| Compound | Symmetry | Case | Theory | Vacuum work function [eV] |
|---|---|---|---|---|
| Zr2WRe3(11-23) surface | No. 166 | - | r2SCAN meta-GGA | 4.3 |
| YbTi8O6 | C2/m | (101) surface | r2SCAN meta-GGA | 3.9 |
| Ca2Cu2Ga(110) surface | No. 71 | - | DFT (PBEsol) | 2.6 |
| RhPdP(001) surface | No. 62 | - | r2SCAN meta-GGA | 4.7 |